[GGA-PBEsol] ZnGa6SiN8 [P-42m]: formation energy = -0.61 eV per atom
[SOGGA11] PbSnSeTe [P21/m]: formation energy = -0.45 eV per atom